Calculated properties

Formula, Space group, Case, Method, Mean atomic volume [Å³/atom]
rhombohedral La2NiZnSe6, "R-3, rhombohedral", -, DFT-PBE, 23.0
orthorhombic Ge3HfO8, "Immm, orthorhombic", -, DFT-PBE, 10.7
orthorhombic Pb2ZrTiO6, "Amm2, orthorhombic", -, SevenNet-l3i5 (machine-learned potential), 14.5
NbReS2Se2, R3m, at 2 GPa, PBE+D3(BJ), 18.0
cubic NbP, "F-43m, cubic", -, PET-MAD-S 1.6 (machine-learned potential), 21.7
orthorhombic LiAuCu, "Imma, orthorhombic", -, DFT-PBE, 16.4
orthorhombic AgLiTa2O6, "Cmmm, orthorhombic", -, DFT-PBE, 12.1
monoclinic ordered Hf0.6Ti0.4N, "C2/m, monoclinic", +0.75% (100) biaxial strain, PET-OMAD-S (machine-learned potential), 10.7